Relaxed structures from a DFT study of AlMe2(OiPr) adsorbed on GaN(0001), with NH2 on three in four of the top Ga atoms and NH3 on the rest

They can include metastable forms and reference structures, such as a clean host or a free molecule. Learned potentials proposed many of the starting structures, and made any amorphous part.

A slab (AlC5Ga48H49N60O), relaxed in r2SCAN+rVV10 with the first 57 atoms held:
164
Lattice="11.0056 0 0 -5.5028 9.5311 0 0 0 36" pbc="T T F"
H 1.828 0.011 5
H -0.904 1.588 5
H 1.828 3.165 5
H 7.331 3.188 5
H 4.598 4.766 5
H 7.33 6.342 5
H 1.827 6.365 5
H -0.904 7.942 5
H 1.828 9.52 5
N 7.339 0.003 6.02
N 4.586 1.588 5.954
N 10.085 1.588 6.02
N 1.836 3.18 6.02
N 7.339 3.174 6.02
N -0.917 4.766 5.954
N 4.582 4.766 6.02
N -3.667 6.357 6.02
N 1.836 6.351 6.02
N -0.921 7.942 6.02
N 4.586 7.943 5.954
N -3.667 9.528 6.02
Ga 3.708 0.068 6.603
Ga 0.917 1.588 6.64
Ga 6.341 1.589 6.604
Ga 3.708 3.109 6.603
Ga -1.795 3.245 6.604
Ga 0.839 4.766 6.603
Ga 6.42 4.766 6.64
Ga -1.795 6.286 6.603
Ga 3.708 6.422 6.603
Ga 0.917 7.943 6.64
Ga 6.342 7.943 6.603
Ga 3.708 9.463 6.604
N 3.668 0 8.56
N 9.171 0 8.56
N 0.917 1.589 8.56
N 6.42 1.589 8.56
N -1.834 3.177 8.56
N 3.668 3.177 8.56
N 0.917 4.766 8.56
N 6.42 4.766 8.56
N -1.834 6.354 8.56
N 3.668 6.354 8.56
N -4.586 7.943 8.56
N 0.917 7.943 8.56
Ga 1.834 0 9.198
Ga 7.337 0 9.198
Ga -0.917 1.589 9.198
Ga 4.586 1.589 9.198
Ga 1.834 3.177 9.198
Ga 7.337 3.177 9.198
Ga -0.917 4.766 9.198
Ga 4.586 4.766 9.198
Ga -3.668 6.354 9.198
Ga 1.834 6.354 9.198
Ga -0.917 7.943 9.198
Ga 4.586 7.943 9.198
N 1.838 0.004 11.142
N 7.333 0 11.142
N -0.913 1.585 11.139
N 4.588 1.588 11.149
N 1.831 3.173 11.134
N 7.334 3.179 11.142
N -0.921 4.766 11.142
N 4.591 4.765 11.134
N 1.829 6.364 11.137
N 7.335 6.353 11.14
N -0.913 7.942 11.145
N 4.588 7.946 11.145
Ga 9.166 0.003 11.785
Ga 0.919 1.588 11.801
Ga 6.425 1.59 11.791
Ga 3.664 3.182 11.779
Ga 9.171 3.17 11.781
Ga 0.92 4.767 11.772
Ga 6.42 4.768 11.8
Ga 3.666 6.349 11.772
Ga -1.838 6.356 11.79
Ga -4.578 7.947 11.785
Ga 0.916 7.948 11.808
Ga -1.832 9.527 11.795
N 9.155 0.002 13.734
N 0.92 1.588 13.738
N 6.429 1.594 13.75
N 3.662 3.186 13.714
N 9.175 3.163 13.722
N 0.921 4.769 13.705
N 6.419 4.771 13.736
N 3.664 6.347 13.707
N -1.842 6.351 13.737
N -4.579 7.953 13.733
N -1.825 9.527 13.744
N 0.918 7.958 13.753
Ga 4.587 1.6 14.31
Ga -0.911 4.758 14.294
Ga 4.58 7.935 14.28
Ga 1.844 0.011 14.4
Ga 7.321 0.012 14.4
Ga -0.906 1.584 14.391
Ga 1.828 3.185 14.388
Ga 7.346 3.197 14.397
Ga 4.583 4.767 14.384
Ga 1.834 6.351 14.378
Ga 7.327 6.357 14.4
Ga -0.913 7.929 14.418
N 1.99 0.155 16.299
N 10.106 1.392 16.299
N 4.462 1.777 16.268
N 1.682 3.23 16.298
N 7.468 3.322 16.287
N -0.852 4.667 16.277
N 4.614 4.677 16.296
N 7.132 6.396 16.303
N 1.893 6.475 16.276
N -0.86 7.693 16.296
N 4.606 7.839 16.275
H 8.519 0.238 16.431
N 2.036 9.451 16.392
H 3.5 1.502 16.496
H 4.571 2.789 16.492
H -0.011 4.108 16.534
H 5.426 7.272 16.544
H 2.107 8.424 16.472
H 1.758 2.261 16.61
H -1.729 4.227 16.599
H 5.413 5.231 16.604
H -0.756 5.618 16.644
H 0.977 6.842 16.557
H 3.742 7.376 16.596
H -0.016 1.717 16.676
H 9.428 1.999 16.749
H 7.551 2.417 16.74
H 2.486 3.679 16.726
H 6.605 3.692 16.675
H 3.819 5.152 16.71
H 1.935 5.572 16.735
H -3.552 7.255 16.732
H -1.745 7.353 16.651
H 4.666 8.788 16.661
H -2.756 9.117 16.667
H 7.559 5.615 16.792
H 5.035 1.214 16.916
H -0.569 8.445 16.922
H -4.337 9.507 16.859
O 5.389 0.166 18.332
Al 7.157 0.179 18.345
H 3.063 1.504 18.801
H 8.903 2.084 18.912
H 7.284 2.778 18.919
H 2.05 7.177 18.916
H -2.47 8.515 18.9
C 7.85 1.865 19.121
H 3.54 8.09 19.125
C 2.45 8.142 19.241
H 4.468 2.398 19.419
C 4.654 0.248 19.547
C 3.83 1.526 19.581
H -1.113 7.637 19.636
C -1.721 8.542 19.698
H 7.801 1.707 20.207
H 2.276 8.212 20.322
H 5.358 0.272 20.395
H 3.327 1.64 20.543
H -2.248 8.544 20.654

A slab (AlC5Ga48H49N60O), relaxed in r2SCAN+rVV10 with the first 57 atoms held:
164
Lattice="11.0056 0 0 -5.5028 9.5311 0 0 0 36" pbc="T T F"
H 1.828 0.011 5
H -0.904 1.588 5
H 1.828 3.165 5
H 7.331 3.188 5
H 4.598 4.766 5
H 7.33 6.342 5
H 1.827 6.365 5
H -0.904 7.942 5
H 1.828 9.52 5
N 7.339 0.003 6.02
N 4.586 1.588 5.954
N 10.085 1.588 6.02
N 1.836 3.18 6.02
N 7.339 3.174 6.02
N -0.917 4.766 5.954
N 4.582 4.766 6.02
N -3.667 6.357 6.02
N 1.836 6.351 6.02
N -0.921 7.942 6.02
N 4.586 7.943 5.954
N -3.667 9.528 6.02
Ga 3.708 0.068 6.603
Ga 0.917 1.588 6.64
Ga 6.341 1.589 6.604
Ga 3.708 3.109 6.603
Ga -1.795 3.245 6.604
Ga 0.839 4.766 6.603
Ga 6.42 4.766 6.64
Ga -1.795 6.286 6.603
Ga 3.708 6.422 6.603
Ga 0.917 7.943 6.64
Ga 6.342 7.943 6.603
Ga 3.708 9.463 6.604
N 3.668 0 8.56
N 9.171 0 8.56
N 0.917 1.589 8.56
N 6.42 1.589 8.56
N -1.834 3.177 8.56
N 3.668 3.177 8.56
N 0.917 4.766 8.56
N 6.42 4.766 8.56
N -1.834 6.354 8.56
N 3.668 6.354 8.56
N -4.586 7.943 8.56
N 0.917 7.943 8.56
Ga 1.834 0 9.198
Ga 7.337 0 9.198
Ga -0.917 1.589 9.198
Ga 4.586 1.589 9.198
Ga 1.834 3.177 9.198
Ga 7.337 3.177 9.198
Ga -0.917 4.766 9.198
Ga 4.586 4.766 9.198
Ga -3.668 6.354 9.198
Ga 1.834 6.354 9.198
Ga -0.917 7.943 9.198
Ga 4.586 7.943 9.198
N 1.835 0.002 11.139
N -0.913 1.585 11.135
N 4.586 1.591 11.142
N 1.83 3.176 11.139
N 7.334 3.183 11.135
N -0.918 4.766 11.146
N 4.589 4.772 11.142
N 1.833 6.357 11.142
N 7.334 6.354 11.141
N -0.911 7.941 11.145
N 4.586 7.942 11.149
N 1.83 9.526 11.137
Ga 3.669 -0.001 11.782
Ga 9.165 0.004 11.783
Ga 0.918 1.586 11.798
Ga 6.426 1.59 11.778
Ga 3.666 3.184 11.777
Ga 9.168 3.169 11.775
Ga 0.92 4.767 11.787
Ga 6.421 4.768 11.802
Ga -1.84 6.356 11.786
Ga 3.664 6.353 11.791
Ga -4.581 7.946 11.793
Ga 0.921 7.941 11.806
N 3.677 0.001 13.729
N 9.158 0.007 13.72
N 0.92 1.585 13.732
N 6.429 1.59 13.715
N 3.667 3.189 13.714
N 9.167 3.163 13.712
N 0.92 4.771 13.735
N 6.424 4.77 13.739
N -1.844 6.352 13.735
N 3.658 6.353 13.748
N -4.583 7.952 13.74
N 0.923 7.936 13.752
Ga 4.593 1.602 14.29
Ga -0.926 4.753 14.291
Ga 4.572 7.95 14.314
Ga 1.845 0.013 14.401
Ga 7.33 0.002 14.404
Ga -0.911 1.582 14.382
Ga 1.838 3.171 14.386
Ga 7.336 3.179 14.385
Ga 4.593 4.762 14.401
Ga 1.842 6.357 14.404
Ga 7.324 6.358 14.405
Ga -0.919 7.938 14.377
N 7.191 0.055 16.307
N 2.054 0.158 16.294
N 10.161 1.428 16.287
N 4.652 1.697 16.277
N 1.701 3.153 16.288
N 7.442 3.247 16.299
N -1.026 4.567 16.283
N 4.656 4.663 16.296
N 7.163 6.39 16.306
N -0.829 7.749 16.262
N 4.674 8.068 16.271
H 1.338 5.168 16.378
N 1.578 6.163 16.378
H 0.651 6.652 16.401
H 4.704 2.701 16.539
H -1.93 4.076 16.494
H 4.795 9.085 16.468
H 5.49 1.184 16.594
H -0.05 1.95 16.645
H 1.839 2.176 16.558
H -0.227 3.991 16.587
H 5.375 5.319 16.607
H 5.5 7.53 16.557
H -2.764 9.032 16.65
H 8.057 0.365 16.738
H 3.792 1.286 16.652
H 9.358 1.857 16.736
H 7.377 2.308 16.684
H 6.61 3.712 16.657
H 3.808 5 16.738
H -1.658 7.404 16.726
H 1.589 8.658 16.707
H 2.446 3.636 16.78
H -0.988 5.459 16.769
H 7.541 5.6 16.815
H -3.522 7.237 16.756
H -0.448 8.507 16.814
H 1.222 0.087 16.866
H 3.905 7.783 16.91
Al 1.919 6.302 18.343
O 3.02 7.67 18.393
H 3.63 4.264 18.731
H 9.477 0.601 18.833
H 5.627 8.225 18.943
H -0.636 6.032 18.955
H -0.184 7.735 19.014
H 1.966 3.818 19.114
C 2.682 4.648 19.117
C 0.182 6.721 19.204
H 7.862 0.418 19.544
H 5.127 6.663 19.62
C 3.571 8.164 19.603
C 8.914 0.144 19.652
C 5.03 7.746 19.726
H 2.862 4.878 20.176
H 0.302 6.637 20.291
H 3.021 7.733 20.456
H 9.287 0.553 20.593
H 5.445 8.041 20.691

A slab (AlC5Ga48H49N60O), relaxed in r2SCAN+rVV10 with the first 57 atoms held:
164
Lattice="11.0056 0 0 -5.5028 9.5311 0 0 0 36" pbc="T T F"
H 1.828 0.011 5
H -0.904 1.588 5
H 1.828 3.165 5
H 7.331 3.188 5
H 4.598 4.766 5
H 7.33 6.342 5
H 1.827 6.365 5
H -0.904 7.942 5
H 1.828 9.52 5
N 7.339 0.003 6.02
N 4.586 1.588 5.954
N 10.085 1.588 6.02
N 1.836 3.18 6.02
N 7.339 3.174 6.02
N -0.917 4.766 5.954
N 4.582 4.766 6.02
N -3.667 6.357 6.02
N 1.836 6.351 6.02
N -0.921 7.942 6.02
N 4.586 7.943 5.954
N -3.667 9.528 6.02
Ga 3.708 0.068 6.603
Ga 0.917 1.588 6.64
Ga 6.341 1.589 6.604
Ga 3.708 3.109 6.603
Ga -1.795 3.245 6.604
Ga 0.839 4.766 6.603
Ga 6.42 4.766 6.64
Ga -1.795 6.286 6.603
Ga 3.708 6.422 6.603
Ga 0.917 7.943 6.64
Ga 6.342 7.943 6.603
Ga 3.708 9.463 6.604
N 3.668 0 8.56
N 9.171 0 8.56
N 0.917 1.589 8.56
N 6.42 1.589 8.56
N -1.834 3.177 8.56
N 3.668 3.177 8.56
N 0.917 4.766 8.56
N 6.42 4.766 8.56
N -1.834 6.354 8.56
N 3.668 6.354 8.56
N -4.586 7.943 8.56
N 0.917 7.943 8.56
Ga 1.834 0 9.198
Ga 7.337 0 9.198
Ga -0.917 1.589 9.198
Ga 4.586 1.589 9.198
Ga 1.834 3.177 9.198
Ga 7.337 3.177 9.198
Ga -0.917 4.766 9.198
Ga 4.586 4.766 9.198
Ga -3.668 6.354 9.198
Ga 1.834 6.354 9.198
Ga -0.917 7.943 9.198
Ga 4.586 7.943 9.198
N 1.836 0.005 11.145
N -0.91 1.586 11.135
N 4.585 1.591 11.149
N 1.833 3.175 11.142
N 7.337 3.184 11.134
N -0.915 4.768 11.148
N 4.59 4.761 11.141
N 1.831 6.358 11.14
N 7.332 6.353 11.139
N -0.914 7.943 11.14
N 4.585 7.941 11.143
N 1.829 9.528 11.136
Ga 9.165 0.003 11.776
Ga 0.917 1.591 11.8
Ga 6.428 1.594 11.78
Ga 3.665 3.181 11.793
Ga 9.171 3.169 11.774
Ga 0.926 4.768 11.785
Ga 6.421 4.766 11.805
Ga 3.667 6.346 11.782
Ga -1.841 6.361 11.784
Ga -4.584 7.944 11.783
Ga 0.916 7.944 11.806
Ga -1.83 9.528 11.789
N 9.162 0.006 13.713
N 0.919 1.592 13.745
N 6.434 1.602 13.717
N 3.651 3.178 13.745
N 9.176 3.162 13.71
N 0.928 4.768 13.739
N 6.422 4.767 13.74
N 3.668 6.343 13.719
N -1.848 6.359 13.731
N 0.915 7.943 13.742
N -4.588 7.951 13.73
N -1.824 9.525 13.741
Ga 4.599 1.591 14.299
Ga -0.92 4.761 14.268
Ga 4.573 7.943 14.287
Ga 1.842 0.001 14.379
Ga 7.332 0.004 14.391
Ga 10.089 1.58 14.388
Ga 1.813 3.184 14.393
Ga 7.349 3.189 14.396
Ga 4.587 4.766 14.411
Ga 1.847 6.365 14.418
Ga 7.319 6.357 14.4
Ga -0.908 7.928 14.406
N -0.96 4.754 16.241
N 7.216 0.077 16.302
N 1.973 0.169 16.27
N 10.128 1.438 16.296
N 4.803 1.638 16.284
N 7.526 3.314 16.301
N 4.744 4.615 16.294
N 1.925 6.547 16.292
N 7.118 6.457 16.296
N -0.858 7.739 16.306
N 4.47 7.959 16.271
H 2.091 2.011 16.416
N 1.997 3.054 16.384
H 2.963 3.386 16.443
H 5.671 1.094 16.51
H 4.918 2.636 16.546
H -1.855 4.297 16.525
H 3.555 7.523 16.517
H 5.489 5.262 16.559
H -0.897 5.729 16.565
H 0.995 6.773 16.641
H 1.743 8.645 16.637
H 4.506 8.941 16.587
H 8.065 0.488 16.683
H 0.011 1.759 16.663
H 9.451 2.058 16.73
H 7.503 2.395 16.733
H 6.688 3.766 16.664
H -0.191 4.238 16.661
H -3.661 7.376 16.657
H 5.24 7.403 16.652
H -1.759 7.597 16.744
H -2.776 9.173 16.692
H 1.144 0.039 16.836
H 4.008 1.257 16.789
H -0.365 8.46 16.821
H 3.98 4.846 16.93
H 2.261 5.789 16.882
H 7.601 5.766 16.858
Al 1.712 3.336 18.362
O 2.749 4.75 18.48
H -0.907 2.989 18.729
H 4.842 6.38 18.848
H 3.505 1.472 18.908
H -0.503 4.699 18.884
C -0.119 3.686 19.032
H 2.497 7.371 18.979
H 1.875 0.836 19.121
C 2.491 1.736 19.228
H 5.157 4.782 19.543
C 3.098 5.422 19.675
C 4.592 5.707 19.675
H 1.215 6.476 19.807
C 2.283 6.7 19.816
H -0.023 3.558 20.119
H 2.562 1.92 20.307
H 2.876 4.774 20.54
H 4.906 6.181 20.607
H 2.521 7.22 20.746

A slab (AlC5Ga48H49N60O), relaxed in r2SCAN+rVV10 with the first 57 atoms held:
164
Lattice="11.0056 0 0 -5.5028 9.5311 0 0 0 36" pbc="T T F"
H 1.828 0.011 5
H -0.904 1.588 5
H 1.828 3.165 5
H 7.331 3.188 5
H 4.598 4.766 5
H 7.33 6.342 5
H 1.827 6.365 5
H -0.904 7.942 5
H 1.828 9.52 5
N 7.339 0.003 6.02
N 4.586 1.588 5.954
N 10.085 1.588 6.02
N 1.836 3.18 6.02
N 7.339 3.174 6.02
N -0.917 4.766 5.954
N 4.582 4.766 6.02
N -3.667 6.357 6.02
N 1.836 6.351 6.02
N -0.921 7.942 6.02
N 4.586 7.943 5.954
N -3.667 9.528 6.02
Ga 3.708 0.068 6.603
Ga 0.917 1.588 6.64
Ga 6.341 1.589 6.604
Ga 3.708 3.109 6.603
Ga -1.795 3.245 6.604
Ga 0.839 4.766 6.603
Ga 6.42 4.766 6.64
Ga -1.795 6.286 6.603
Ga 3.708 6.422 6.603
Ga 0.917 7.943 6.64
Ga 6.342 7.943 6.603
Ga 3.708 9.463 6.604
N 3.668 0 8.56
N 9.171 0 8.56
N 0.917 1.589 8.56
N 6.42 1.589 8.56
N -1.834 3.177 8.56
N 3.668 3.177 8.56
N 0.917 4.766 8.56
N 6.42 4.766 8.56
N -1.834 6.354 8.56
N 3.668 6.354 8.56
N -4.586 7.943 8.56
N 0.917 7.943 8.56
Ga 1.834 0 9.198
Ga 7.337 0 9.198
Ga -0.917 1.589 9.198
Ga 4.586 1.589 9.198
Ga 1.834 3.177 9.198
Ga 7.337 3.177 9.198
Ga -0.917 4.766 9.198
Ga 4.586 4.766 9.198
Ga -3.668 6.354 9.198
Ga 1.834 6.354 9.198
Ga -0.917 7.943 9.198
Ga 4.586 7.943 9.198
N 1.835 0.004 11.144
N -0.911 1.587 11.135
N 4.586 1.59 11.148
N 1.833 3.174 11.142
N 7.338 3.185 11.136
N -0.914 4.769 11.149
N 4.59 4.761 11.139
N 1.83 6.358 11.14
N 7.333 6.351 11.141
N -0.916 7.941 11.141
N 4.585 7.941 11.141
N 1.828 9.529 11.134
Ga 9.165 0.003 11.774
Ga 0.917 1.59 11.799
Ga 6.429 1.595 11.781
Ga 3.667 3.18 11.792
Ga 9.171 3.171 11.778
Ga 0.926 4.766 11.786
Ga 6.419 4.766 11.808
Ga 3.667 6.346 11.779
Ga -1.841 6.359 11.789
Ga -4.584 7.943 11.782
Ga 0.915 7.945 11.803
Ga -1.831 9.528 11.789
N 9.162 0.006 13.708
N 0.918 1.589 13.742
N 6.436 1.604 13.718
N -1.829 3.167 13.716
N 3.655 3.179 13.743
N 0.93 4.764 13.742
N 6.416 4.766 13.746
N 3.669 6.343 13.714
N -1.847 6.355 13.74
N -4.588 7.947 13.728
N 0.912 7.947 13.737
N -1.827 9.526 13.741
Ga 4.6 1.591 14.3
Ga -0.914 4.761 14.282
Ga 4.572 7.943 14.284
Ga 7.333 0.004 14.388
Ga 10.088 1.579 14.384
Ga 1.817 3.178 14.391
Ga 7.349 3.191 14.4
Ga 4.582 4.769 14.415
Ga 1.848 6.368 14.408
Ga 7.317 6.355 14.405
Ga -0.909 7.93 14.406
Ga -3.664 9.529 14.377
N 1.967 0.146 16.271
N 7.221 0.094 16.299
N 10.127 1.425 16.285
N 4.815 1.629 16.282
N 7.524 3.331 16.305
N 4.678 4.633 16.313
N -0.914 4.743 16.27
N 7.11 6.436 16.301
N 1.907 6.58 16.275
N -0.872 7.745 16.307
N 4.456 7.958 16.263
H 2.126 1.969 16.379
N 2.03 3.012 16.372
H 2.995 3.353 16.422
H 5.695 1.097 16.498
H 3.532 7.528 16.496
H 4.915 2.623 16.557
H -1.807 4.29 16.556
H 5.439 5.257 16.594
H -0.841 5.714 16.602
H 0.971 6.857 16.572
H 1.74 8.667 16.646
H 4.494 8.942 16.576
H 8.074 0.502 16.672
H 0.011 1.73 16.664
H 9.457 2.033 16.744
H 7.506 2.416 16.746
H 6.692 3.786 16.675
H -0.135 4.216 16.659
H -3.678 7.351 16.677
H 5.214 7.399 16.661
H -1.771 7.556 16.729
H -2.777 9.142 16.672
H 4.039 1.237 16.809
H 7.601 5.74 16.849
H -0.417 8.478 16.839
H -4.364 9.53 16.836
H 3.888 4.94 16.878
H 2.145 5.805 16.896
Al 1.786 3.192 18.359
O 2.356 4.844 18.485
H -0.875 3.499 18.674
H 2.922 0.872 18.898
H 3.758 7.088 18.869
H -0.356 1.854 19.024
H 4.121 2.169 18.978
H 1.24 7.236 18.985
C -0.043 2.903 19.059
C 3.071 1.922 19.172
H 4.599 5.685 19.559
C 2.446 5.592 19.682
C 3.755 6.365 19.691
H 0.316 5.947 19.778
C 1.245 6.52 19.812
H 0.029 3.152 20.127
H 2.955 1.958 20.262
H 2.449 4.907 20.547
H 3.889 6.913 20.626
H 1.274 7.078 20.75

The free adsorbate (AlC5H13O), relaxed in r2SCAN+rVV10:
20
AlC5H13O
Al 1.416 -0.232 -0.224
C 2.092 1.412 0.574
H 1.439 1.814 1.352
H 2.192 2.194 -0.186
H 3.086 1.28 1.009
C 2.521 -1.543 -1.132
H 3.2 -1.077 -1.852
H 1.924 -2.286 -1.664
H 3.156 -2.084 -0.423
C -2.305 -0.895 1.006
C -1.341 0.119 0.416
C -2.005 0.979 -0.647
O -0.245 -0.575 -0.151
H -3.159 -0.399 1.472
H -1.805 -1.506 1.759
H -2.672 -1.556 0.219
H -0.986 0.778 1.224
H -1.299 1.711 -1.044
H -2.347 0.349 -1.471
H -2.862 1.517 -0.238
